Computed values

RPBE predicts that diffusion of the pair of substitutional S and a vacancy on Si sites along the (103)[010] symmetric tilt grain boundary in C11b WSi2 (remark: not checked against measurements) has a segregation energy from the same defect in bulk WSi2 (negative if bound) of -1.06 eV.